Simulation summary

When TiSnO4 (space group I-4m2, No. 119) is calculated with rigid-ion Morse (force field), the volume per atom is 12.3 Å^3/atom.